First-principles data

1. rearranged form of bare monoclinic HfO2(001), then modified (added HCl: 0.9 per nm²), recoil ejection of Cl from the surface, kick along the outward normal to the Cl atom, which has 2 Cl-Hf bonds to the surface and lies 0.86 Å below the highest atom, 1.06 nm² cell at 0 K: RPBE on r²SCAN geometries (remark: not checked against measurements) ΔE for removal of neutral Cl to infinity (all atoms frozen) 5.30 eV
2. B3-type GaN with cation-site occupancies of 6.25% Zn and 2.08% W, stress-free, one quasi-random Ga44Zn3WN48 cell: LDA (remark: not checked against measurements) unit-cell edge length a 4.468 Å
3. titanium-doped InP (F-43m) with a dopant concentration of 6.1×10²⁰ atoms/cm³ (3.12% of the indium replaced), periodic array of neutral dopants, at the undoped r2SCAN+rVV10 lattice, site symmetry -42m, no spin-orbit coupling: r²SCAN (remark: not checked against measurements; another form is close in energy, and other methods may prefer it) valence-band shift ΔE_v relative to the undoped crystal, aligned at the host cores -0.091 eV, retained spectral weight at the valence band maximum (VBM) 91 %, titanium character of the valence band edge 3.1 %, energy of the minority-spin valence band edge relative to the majority-spin edge 0.012 eV, CBM shift upon doping, with host-core alignment 0.065 eV, retained spectral weight at the conduction band minimum (CBM) 97 %
4. amorphous In-Ga-O with In:Ga = 1:5, Ga atom (bonded to 4 O; 3.68 Å from the defect) at interstitial H (charge -1; as a hydroxyl; nearest metals Ga at 2.2 Å, Ga at 2.4 Å, In at 2.7 Å, In at 3.0 Å and Ga at 3.2 Å): LAK on r²SCAN geometries (remark: such values missed their lab check; a learned potential made the glass; metals trap two of the electrons, and in HSE06 such forms are almost never as stable as charge +1; includes a lasting rearrangement of the glass) ⁷¹Ga quadrupole coupling constant (C_Q) 16.0 MHz
5. amorphous Ga-Zn-O with Ga:Zn = 1:5, O atom (bonded to 4 Zn at 1.93 to 2.08 Å), defect-free, quenched sample 4: r²SCAN with semicore states (remark: such values missed their lab check; a learned potential made the glass) C_Q(¹⁷O) 3.88 MHz
6. Cl interstitial in an amorphous Ga-Zn mixed oxide (Ga:Zn = 2:1 by moles of metal), mean over sites: r²SCAN (remark: a learned potential made the glass; not checked against measurements; a lower hop is often missed; one hop doesn't show how mobile it is) lowest Cl hopping barrier, q = -1 1.27 eV
7. Al(111) with no preadsorbed species, gain peak (mostly the antisymmetric C-H stretch of CH3 bonded to N; the 3rd highest in wavenumber of 5 such) in the infrared difference spectrum (after less before, reacting groups only, field normal to the surface, 20 cm-1 line width) of the step Hf(NMe2)4 → Hf(NMe2)3* + NMe2*, 1.1 nm² cell: r²SCAN+rVV10 (remark: such values missed their lab check in r2SCAN+rVV10; the product may have lower forms) harmonic wavenumber 3021 1/cm
8. gas-phase dissociative ionization e⁻ + Sn(OEt)4 → Sn(OEt)3⁺ + OEt + 2 e⁻: PBE0-D3(BJ)//ωB97X-D3(BJ) (remark: not checked against measurements; a structure keeps a stray imaginary mode) thermodynamic threshold (T = 0 K) 10.15 eV
9. otherwise H-covered Ge(110), reaction GeH3SiH3(g) → GeH3* + SiH3* (dissociative adsorption) at two bonded surface atoms (bare Ge and bare Ge), 1.36 nm² cell: transition-state theory on RPBE//r²SCAN+rVV10 (remark: r2SCAN+rVV10 missed its lab check on barriers; a lower path may exist) base-10 logarithm of the per-site rate (s⁻¹, per free site) of barrier crossing from the gas at 1 Torr and 300 °C -7.4, base-10 logarithm of the per-site rate (s⁻¹, per free site) of barrier crossing from the gas at 1 Torr and 400 °C -6.1, base-10 logarithm of the per-site rate (s⁻¹, per free site) of barrier crossing from the gas at 1 Torr and 500 °C -5.1
10. hydroxylated (0001) slab of wurtzite ZnO (bridging OH: 5.6 nm⁻²), C atom (in C6H18HfN3; bonded to 3 H and N; one of 6 alike) of the adsorbed product of the step O-H* + Hf(NMe2)4 → O-Hf(NMe2)3* + HNMe2, coverage 0.92 per nm²: PBEsol ΔSCF on r²SCAN+rVV10 geometries (remark: not checked against measurements; the slab has an unscreened polarization field; the product may have lower forms) carbon 1s core-electron binding-energy shift relative to C bonded to 3 H and N in gaseous Hf(NMe2)4, averaged over 8 such atoms -1.90 eV
11. bare Pt(111), surface Pt atom (bonded to H and 9 Pt; level with the adsorbate-free surface's top heavy atom; one of 4 alike) beside reacted SiH2Cl2 (split into Cl2Si (on Pt) and 2 × H (on Pt)), coverage 0.94 per nm²: r²SCAN ΔSCF on r²SCAN+rVV10 geometries (remark: its lab check passed, but had no case like this; other products may be lower) E_B(Pt 4f7/2) (E_F = 0, calibrated to one experimental line) 70.88 eV, Pt 4f7/2 chemical shift referenced to the substrate's own Pt 4f7/2 line -0.18 eV, initial-state part of BE(Pt 4f7/2) − BE(substrate Pt 4f7/2) -0.39 eV, final-state contribution to the Pt 4f7/2 core-level shift relative to the substrate peak 0.21 eV
12. CoCl2* + SiI3* → CoCl* + SiClI3* step on the (110) surface of CoSi2 with mixed Co/Si termination: harmonic transition-state theory on rev-vdW-DF2 (remark: this method missed its lab check on barriers; close to its periodic image, so may depend on the cell's size; only an estimate, as no saddle converged) log₁₀(k_1/s⁻¹), forward step, per site with θ = 1 for each adsorbed reactant, T = 200 °C 4.2, log₁₀(k_1/s⁻¹), forward step, per site with θ = 1 for each adsorbed reactant, T = 300 °C 5.8, log₁₀(k_1/s⁻¹), forward step, per site with θ = 1 for each adsorbed reactant, T = 400 °C 7.0, log₁₀(k_−1/s⁻¹), reverse step, per site with θ = 1 for each reacting adsorbate, T = 300 °C 7.6